{"compound": "amorphous InGaZnO4 cooled from the melt at 270 K/ps", "system": "O atom (neighbours Zn at 1.92 Å (which has 4 O), Zn at 2.03 Å (4 O), In at 2.09 Å (6 O), In at 2.28 Å (6 O); 1.77 Å from the defect) at an O vacancy (charge +2; the missing O was bonded to 1 In, 1 Ga and 2 Zn; nearest metals Zn at 1.6 Å, In at 2.3 Å, Zn at 2.3 Å, Ga at 2.7 Å and In at 3.4 Å)", "method": "r²SCAN", "remark": "such values missed their lab check; a learned potential made the glass; the sign means little, as η is near 1", "oxygen-17 quadrupolar coupling C_Q [MHz]": -1.92, "asymmetry ηQ of the quadrupole coupling tensor": 0.97}